Calculated properties

With r2SCAN+rVV10, we obtain for Ba2RhAg [R3m] (remark: metallic, and in good metals electrons carry most of the heat) a bulk over shear modulus of 4.25, a longitudinal sound speed of 2.26 km/s, a transverse sound speed of 0.96 km/s, a mean sound speed of 1.08 km/s, a Debye temperature of 96 K and a minimum lattice thermal conductivity of 0.21 W/(m K).
With DFT (r2SCAN), we obtain for Ba2Cu2PaS5 [C2/m] a mean Bader basin volume (Ba) of 25.9 Å³, a mean Bader basin volume (Cu) of 13.4 Å³, a mean Bader basin volume (Pa) of 19.7 Å³ and a mean Bader basin volume (S) of 27.1 Å³.
With DFT (r2SCAN), we obtain for Mg6In5Sn [Cmmm] a unscreened plasma energy of free electrons of 8.45 eV, a least unscreened plasma energy over polarisations of 8.00 eV, a lowest plasmon of 11.76 eV, a plasmonic quality −ε1/ε2 at 633 nm of 0.76, a sunlight absorbed by an opaque piece of 17 % and a daylight through a 10 nm film of 13 %.
Calculations on C12H13ClO4 [P-1] with r2SCAN+rVV10 yield an electrons per atom (filled shells, Cl 3p) of 5.1 and a band centre from the valence band top (filled shells, Cl 3p) of -3.24 eV.
Calculations on SrNiSn2 [Cmcm] with DFT (r2SCAN) yield a mean Bader charge (Sr) of 1.37 e, a mean Bader charge (Ni) of -0.61 e and a mean Bader charge (Sn) of -0.38 e.
With r2SCAN+U+rVV10 shifted to the HSE06 gap, we obtain for Fr2MnBr5 [I4mm] a refractive index at long wavelengths of 2.02, an electronic permittivity of 4.06, a refractive index at 589 nm of 1.74, a birefringence at long wavelengths of 0.262, a birefringence at 589 nm of 0.326 and an onset of direct absorption at 1 per μm of 1.60 eV.
Calculations on NaVOF4 [P21/c] with DFT (r2SCAN) yield a calculated band gap of 3.76 eV.
Calculations on CaLaCuS3 [Pnma] with DFT (r2SCAN) yield an electron density of states mass of 1.7 m_e, an effective density of conduction states at 300 K of 5.5e+19 per cm³, a distance to the next conduction band of 0.03 eV, a hole mass of 0.90 m_e, a hole density of states mass of 0.90 m_e and an effective density of valence states at 300 K of 2.1e+19 per cm³.
Calculations on NdP3O9 [C2221] with r2SCAN shifted to the HSE06 gap yield a refractive index at 589 nm (along a) of 1.64, a refractive index at 589 nm (along b) of 1.63 and a refractive index at 589 nm (along c) of 1.61.
Calculations on CaAu6In2 [C2/m] with DFT (r2SCAN) yield a colour CIELAB (L*) of 87, a colour CIELAB (a*) of 0.00, a colour CIELAB (b*) of 3 and a colour CIELAB (C*) of 3.
Calculations on Cu4Zn3 [I4/mmm] with DFT (r2SCAN) yield an interband ε2 (3 eV) of 9.5 and an interband ε2 (5 eV) of 5.5.
Calculations on ordered Hf0.5Zr0.5O2 [P-1] with DFT (r2SCAN) yield an elastic constant (C44) of 91.2 GPa, an elastic constant (C55) of 94.3 GPa, an elastic constant (C66) of 135 GPa, an elastic constant (C14) of -0.7 GPa, an elastic constant (C15) of -47.6 GPa and an elastic constant (C16) of -4.1 GPa.
With r2SCAN+rVV10, we obtain for Sr2Y4Sb3N2 [I4/mmm] an electrons per atom (filled shells, Y 4d) of 1.8, a band centre from the Fermi level (filled shells, Y 4d) of -3.05 eV, an electrons per atom (filled shells, Sb 5s) of 1.6, a band centre from the Fermi level (filled shells, Sb 5s) of -9.68 eV, an electrons per atom (filled shells, Sb 5p) of 4.3 and a band centre from the Fermi level (filled shells, Sb 5p) of -2.80 eV.
Calculations on LaPd3Ga2 [P6/mmm] with DFT (r2SCAN) yield a nearest neighbours (Pd–Ga) of 2.58 Å and a nearest neighbours (La–Ga) of 3.25 Å.
With DFT (r2SCAN), we obtain for BaSr4Pd [C2/c] a field gradient Vzz (Ba) of -1.10 ×10²¹ V/m², a field gradient's asymmetry (Ba) of 0.00, a quadrupole coupling size (Ba) of 6.29 MHz, a highest NQR line (Ba) of 3.14 MHz, a field gradient Vzz (Pd) of -1.52 ×10²¹ V/m² and a field gradient's asymmetry (Pd) of 0.61.
Calculations on K2SmTmTe4 [P2/m] with r2SCAN+rVV10 yield a volume of 35.0 Å³/atom.